Simulation summary

According to r²SCAN, NaCaBO3 [C2/c] has a ΔH_f of -2.73 eV per atom.
At the r²SCAN level, LuCo4B4 [P42/nmc] shows a ΔH_f of -0.44 eV per atom.
At the r²SCAN level, NaB₂AsO₆ [P-31c] shows a ΔH_f of -2.08 eV per atom.
At the PBEsol level, NiRuIr₂ [I4/mmm] shows a ΔH_f of 0.02 eV per atom.
According to r²SCAN+rVV10, BaPb₄S₅ [I4/m] has a ΔH_f of -1.02 eV per atom.
At the r²SCAN level, LiMgPt2 [P-6m2] shows a ΔH_f of -0.58 eV per atom.
At the HSE06 level, RbScO₂ [R-3m] shows a ΔH_f of -2.76 eV per atom.
At the PBEsol level, CaGeN₂ [Pna2₁] shows a ΔH_f of -0.74 eV per atom.
According to r²SCAN, V₁₄OsSb [Pm-3m] has a ΔH_f of -0.15 eV per atom.
According to r²SCAN+rVV10, ZrGeP₄ [I4/mcm] has a ΔH_f of -0.30 eV per atom.
At the PBEsol level, CaBC [P-6m2] shows a ΔH_f of -0.17 eV per atom.
At the r²SCAN+U level, Sr₂CoSbO₆ [I4/mmm] shows a ΔH_f of -2.28 eV per atom.